PtCu in I4₁/amd, tetragonal by hybrid DFT (HSE06) => mean density of states in a window of roughly ±0.2 eV centred on EF 0.371 states/eV per atom, average electron speed at the Fermi level 4.578 10⁵ m/s